DFT results

ZnHgCd$_2$S$_4$ (P$\bar{4}$m2)
functional: r2SCAN
electron effective mass: 0.13 electron masses

AuKI$_2$ (P6$_3$/mmc)
functional: HISS+SOC
theoretical band gap: 4.19 eV

SnBi$_2$SrO$_6$ (R3), external pressure of 4 GPa
functional: r2SCAN
volume: 14.9 Å³ per atom

GaZn$_3$Ni$_3$ (R$\bar{3}$m)
functional: PBEsol+DMFT
largest lasting moment of a d shell in the paramagnet: 0.045 μB
largest instantaneous moment of a d shell: 0.907 μB
mass enhancement of the quasiparticles: 1.170

Tl$_2$Li$_3$Br$_5$ (C2/m), +1% (001) biaxial strain
functional: r2SCAN
remark: without LO-TO splitting
highest zone-center phonon: 339 cm⁻¹

Mg3Zn4S7 (R3m)
functional: PBEsol
remark: doubtful
lattice thermal conductivity along the c axis at 300 K: 10.95 W/(m K)

TaLi$_3$Se$_2$Te$_2$ (Cmm2)
functional: HSE06
theoretical band gap: 2.82 eV

SnSi2 (I-4m2)
functional: B3LYP
theoretical band gap: 1.49 eV

Ge$_3$Sb$_2$SeTe$_5$ (R3m)
functional: r²SCAN+rVV10
lattice constant a: 4.154 Å
lattice constant c: 63.44 Å
density: 6.193 g/cm³
mean distance to the nearest neighbour: 2.869 Å

Pt$_2$S$_2$SeTe (Pm), under +1.5% shear between [010] and [100]
functional: HSE06+D3(BJ)
density of states within about 0.2 eV of the Fermi level: 0.115 states/eV per atom
energy relative to the unstrained cell: 0.904 meV/atom
shear stress: 1.015 GPa

Ga$_2$AsTe (R$\bar{3}$m)
functional: PBEsol
volume: 21.3 Å³ per atom

CuAu$_3$ (I4/mmm), +1.2% (100) biaxial strain
functional: r2SCAN
remark: without LO-TO splitting
highest zone-center phonon: 153 cm⁻¹